DFT results

Q: What does hybrid DFT (HSE06) give for the calcium–hafnium complex (Ca$_{Al}$–Hf$_{Al}$) in alpha-Al$_{2}$O$_{3}$ (charge +1, spin 1/2, about C1 symmetry, nucleus: Ca with 6 O at 2.06 to 2.41 Å, part of the defect, 4.07 Å from the atom with the most spin)?
A: The ⁴³Ca nuclear quadrupole coupling constant is -5.89 MHz, the asymmetry of the EFG tensor is 0.56, the Voronoi spin population of the atom is 0.016 electrons, the s-orbital spin population in the atom's PAW sphere is 0.003 electrons, the N$_{p}$↑ − N$_{p}$↓ in the atom's PAW sphere is 0.006 electrons and the d-orbital spin population in the atom's PAW sphere is 0.010 electrons.

Q: What does hybrid DFT (HSE06) give for Ca on Hf's site next to Sn on Hf's site in monoclinic HfO2 [P21/c] (charge -1, spin 1/2, about C1 symmetry, nucleus: Ca with 7 O at 2.19 to 2.44 Å, part of the defect, 2.44 Å from the atom with the most spin) (remark: this charge is never the stable one)?
A: The ⁴³Ca nuclear quadrupole coupling constant is -4.46 MHz, the asymmetry of the EFG tensor is 0.69, the Voronoi spin population of the atom is 0.010 electrons, the s-orbital spin population in the atom's PAW sphere is 0.002 electrons, the N$_{p}$↑ − N$_{p}$↓ in the atom's PAW sphere is 0.002 electrons and the d-orbital spin population in the atom's PAW sphere is 0.003 electrons.